## barium iridium silicide BaIr3Si7 (space group R-3c, no. 167)
DFT (r2SCAN) results
field gradient Vzz (Ba): 12.9 ×10²¹ V/m²
field gradient's asymmetry (Ba): 0.00
quadrupole coupling size (Ba): 73.4 MHz
highest NQR line (Ba): 36.7 MHz

## yttrium palladium silicide Y3PdSi2 (space group Pnma, no. 62)
DFT (r2SCAN) results
field gradient Vzz (Pd): 19.1 ×10²¹ V/m²
field gradient's asymmetry (Pd): 0.20
quadrupole coupling size (Pd): 306 MHz
highest NQR line (Pd): 90.9 MHz

## strontium lanthanum vanadium oxide Sr3LaV4O12 (space group I4/m, no. 87)
r2SCAN+U results
field gradient Vzz (La): 10.5 ×10²¹ V/m²
field gradient's asymmetry (La): 0.01
quadrupole coupling size (La): 52.5 MHz
highest NQR line (La): 11.3 MHz
field gradient Vzz (V): 2.93 ×10²¹ V/m²
field gradient's asymmetry (V): 0.74

## Y3ScMg4 intermetallic (space group P4/mmm, no. 123)
DFT (r2SCAN) results
field gradient Vzz (Sc): 0.43 ×10²¹ V/m²
field gradient's asymmetry (Sc): 0.00
quadrupole coupling size (Sc): 2.27 MHz
highest NQR line (Sc): 0.486 MHz